Within r²SCAN+rVV10, the reaction OMe* → O* + CH3* (ligand's decomposition on a metal; following MeOH → OMe* + H) on bare Ru(0001) (1.01 nm² cell) (remark: not checked against measurements) is found to have a reaction energy of -1.01 eV and a reaction energy (to the product, at the best site found) of -1.11 eV. the loss of one H atom from adsorbed Mo(OH)F4 to the Mo(110) surface, leaving MoOF4* and H* was studied in rev-vdW-DF2 (remark: this method puts whole depositions too far uphill), where its reaction energy (each species adsorbed separately) equals -0.71 eV.